Task: estimate the HSE06 on r2SCAN geometries result for an O atom (bonded to 1 Ga and 2 Zn; 3.07 Å from the defect) at an O vacancy (charge 0; the missing O was bonded to 1 Ga and 3 Zn; nearest metals Ga at 1.6 Å, Zn at 1.7 Å, Zn at 2.5 Å, Zn at 2.6 Å and Zn at 3.7 Å) in low-density a-InGaZnO<sub>4</sub> (ρ = 5.24 g/cm³) (remark: such values missed their lab check; a learned potential made the glass).
Answer: C_Q (e²qQ/h) of ¹⁷O 5.55 MHz